DFT results

According to PET-OMAD-S (machine-learned potential), SrC$_2$-I (+3% axial strain along [110] at fixed cross-section) has an E(ε) − E(0) of 4.720 meV/atom and a σ (uniaxial, tension positive) of 2.542 GPa.